Simulation summary

Al3In3NP5 (space group P3m1, #156) / PET-OMat-S (machine-learned potential) / C44 34.20 GPa / ν_VRH 0.280 / calculated Vickers hardness (empirical relation) 5.895 GPa / polycrystalline longitudinal elastic wave velocity vl 5.824 km s⁻¹ / speed of sound (shear waves, polycrystal) 3.217 km s⁻¹ / Debye temperature (elastic) 382.0 K